At the r2SCAN level, elpasolite Rb2NaLuF6 shows an E_form of -3.58 eV atom⁻¹. At the r2SCAN level, LuAcWO6 [P-31c, No. 163] shows a magnetic moment per atom of 0.00 μB per atom.